PBE+D3(BJ) run on Zr2TiS3Se3 (space group R3), sheet, 1 layer finished: heat of formation = -1.30 eV/atom
MACE-MPA-0 (machine-learned potential) run on ordered Ge0.5Sn0.5O2 (space group P21) finished: heat of formation = -1.65 eV/atom